| formula | symmetry | expt. | theory | formation energy [eV atom⁻¹] |
|---|---|---|---|---|
| LaNi5Sb3 | P4/mmm, #123 | - | r²SCAN | -0.4 |
| In3Se4 | P-3m1, #164 | - | r²SCAN+rVV10 | -0.6 |
| SrB2S4 | Cc | - | r²SCAN | -1.1 |
| rock-salt CdTe | Fm-3m | CdTe (zincblende, F-43m): formation enthalpy -22.1 kcal/mol | r²SCAN | -0.4 |